{"compound": "kagome CoSn (0001)/tetragonal Nb3Si2 (110)", "method": "r²SCAN+rVV10", "work of separation (WoS) [J/m2]": 4.58, "minimum atom–atom distance between film and substrate [Å]": 2.14, "Φ(film) − Φ(substrate) [eV]": 0.13}
{"compound": "Si-terminated RuSi (111) (caesium chloride structure)/Cu (111) interface", "method": "r²SCAN+rVV10", "interfacial cleavage energy [J/m2]": 2.94, "metal–substrate work of adhesion Wa (not exceeding 2σ_metal) [J/m2]": 2.94, "Young–Dupré contact angle [deg]": 54, "interfacial separation [Å]": 1.80}
{"compound": "hexagonal MoC (10-10)/cubic PbTe (100)", "method": "r²SCAN+rVV10", "remark": "this method failed a lab check: work of separation", "work of separation (WoS) [J/m2]": 1.17}
{"compound": "P63/mmc Lu(10-11) on Fm-3m BaSe(100)", "method": "r²SCAN+rVV10", "remark": "this method failed a lab check: work of separation", "work of separation (WoS) [J/m2]": 0.91}
{"compound": "NiSi (210) (MnP structure)/CuZn (110) interface", "method": "r²SCAN+rVV10", "interfacial cleavage energy [J/m2]": 2.81, "metal–substrate work of adhesion Wa (not exceeding 2σ_metal) [J/m2]": 2.81, "Young–Dupré contact angle [deg]": 42, "interfacial separation [Å]": 1.59}
{"compound": "Fd-3m ZnAl2S4(111) on R-3m KTbS2(0001)", "method": "r²SCAN+rVV10", "work of separation (WoS) [J/m2]": 1.03, "minimum atom–atom distance between film and substrate [Å]": 2.18, "interface dipole [eV]": 3.04}
{"compound": "Ni(001) on Ta2O5(111) (B-type pentoxide structure)", "method": "r²SCAN+rVV10", "remark": "this method failed a lab check: a work of adhesion's change between two substrates", "interfacial cleavage energy [J/m2]": 1.62, "metal–substrate work of adhesion Wa (not exceeding 2σ_metal) [J/m2]": 1.62, "Young–Dupré contact angle [deg]": 116}
{"compound": "B-terminated ScB2 (11−21) (aluminium diboride structure)/Sr (111) interface", "method": "r²SCAN+rVV10", "interfacial cleavage energy [J/m2]": 2.42, "metal–substrate work of adhesion Wa (not exceeding 2σ_metal) [J/m2]": 0.86, "Young–Dupré contact angle [deg]": 0, "interfacial separation [Å]": 1.76}
{"compound": "rhombohedral Ti2O3 (01-12)/triclinic HfZrO4 (001) [baddeleyite (001)]", "method": "r²SCAN+rVV10", "remark": "this method failed a lab check: work of separation", "work of separation (WoS) [J/m2]": 2.48}
{"compound": "δ-NbN (100)/rhombohedral Ni3Se2 (10-11)", "method": "r²SCAN+rVV10", "work of separation (WoS) [J/m2]": 1.37, "minimum atom–atom distance between film and substrate [Å]": 1.94, "Φ(film) − Φ(substrate) [eV]": -1.46}
{"compound": "cuprite Cu2O (111)/zircon-type YVO4 (110)", "method": "r²SCAN+rVV10", "work of separation (WoS) [J/m2]": 1.36, "minimum atom–atom distance between film and substrate [Å]": 1.85, "interface dipole [eV]": -0.01}
{"compound": "Pm-3m VTc(100) on C2/c Bi2Se3O10(11-1)", "method": "r²SCAN+rVV10", "remark": "this method failed a lab check: work of separation", "work of separation (WoS) [J/m2]": 4.81}
{"compound": "Be(0001) on B-ended NbB2(0001) (aluminium diboride structure)", "method": "r²SCAN+rVV10", "interfacial cleavage energy [J/m2]": 3.00, "metal–substrate work of adhesion Wa (not exceeding 2σ_metal) [J/m2]": 3.00, "Young–Dupré contact angle [deg]": 60, "interfacial separation [Å]": 1.64}
{"compound": "hexagonal NbN (10-11)/tetragonal SnO (001)", "method": "r²SCAN+rVV10", "remark": "this method failed a lab check: work of separation", "work of separation (WoS) [J/m2]": 1.56}
{"compound": "Fm-3m ZrN(100) on Ia-3 Sc2O3(100)", "method": "r²SCAN+rVV10", "remark": "this method failed a lab check: work of separation", "work of separation (WoS) [J/m2]": 1.02}
{"compound": "fcc Al (111)/trigonal SnSe2 (0001)", "method": "r²SCAN+rVV10", "remark": "this method failed a lab check: work of separation", "work of separation (WoS) [J/m2]": 1.16}